Calculated properties

monoclinic Ru-Co-Cu compound RuCo$_2$Cu (space group C2/m, #12)
functional: PBEsol
remark: not the ground state
density of electronic states g(E) within roughly 0.2 eV on either side of the Fermi level: 1.478 states/eV per atom
average electron speed at the Fermi level: 2.116 10⁵ m/s
spin polarisation in the vicinity of the Fermi level: -11.48 %
largest on-site spin moment: 1.153 μB

tetragonal barium lead tin oxide (Ba$_2$PbSnO$_6$) (space group P4/mmm, #123), +1% (001) biaxial strain, out-of-plane dimension fixed
functional: r2SCAN
remark: doubtful
density of electronic states g(E) within roughly 0.2 eV on either side of the Fermi level: 0.036 states/eV per atom

orthorhombic NiPtGeSi (space group Pmn2$_1$, #31)
functional: revPBE
density of electronic states g(E) within roughly 0.2 eV on either side of the Fermi level: 0.336 states/eV per atom

orthorhombic AlGaAsP (space group Pmm2, #25), under biaxial strain of -1.2% in the (010) plane
functional: HSE06@PBE
theoretical E$_g$^dir: 1.984 eV